Compound, Space group, Case, Theory, Distance of the beryllium atom from its nominal lattice position [Å]
bixbyite In2O3, Ia-3, "Be on In's site, C2-symmetric In site, charge +3, Be relaxed off the site", r2SCAN, 0.88